DFT results

Q: What does HSE06 on r2SCAN+rVV10 geometries give for a 4-layer GaS stack with AbbA BaaB AccA CaaC stacking (sites labeled bottom to top, uppercase for anions and lowercase for cations) (remark: not checked against measurements)?
A: The mean electrostatic potential at the atomic positions in layer 2 referenced to that in layer 1 (bottom layer counted first) is 6.9 mV, the mean electrostatic potential at the atomic positions in layer 3 referenced to that in layer 2 (bottom layer counted first) is -7.1 mV and the mean electrostatic potential at the atomic positions in layer 4 referenced to that in layer 3 (bottom layer counted first) is -6.8 mV.

Q: What does optB86b-vdW give for a 6-layer WS2 with stacking sequence AbA-BcB-AbA-BcB-CaC-AbA (sites labeled bottom to top, uppercase for anions and lowercase for cations) (remark: not checked against measurements)?
A: The mean electrostatic potential at the atomic positions in layer 2 referenced to that in layer 1 (bottom layer counted first) is -48.8 mV, the mean electrostatic potential at the atomic positions in layer 3 referenced to that in layer 2 (bottom layer counted first) is 56.4 mV, the mean electrostatic potential at the atomic positions in layer 4 referenced to that in layer 3 (bottom layer counted first) is -57.2 mV, the mean electrostatic potential at the atomic positions in layer 5 referenced to that in layer 4 (bottom layer counted first) is -57.7 mV and the mean electrostatic potential at the atomic positions in layer 6 referenced to that in layer 5 (bottom layer counted first) is -64.4 mV.